Compound & Space group & Theory & ε$_{2}$ at 3 eV excluding the intraband (Drude) term & ε$_{2}$ at 5 eV excluding the intraband (Drude) term \\
\hline
Cs3Ag2CaCl9 & P-3m1 & r2SCAN+rVV10 & 0.02 & 0.04 \\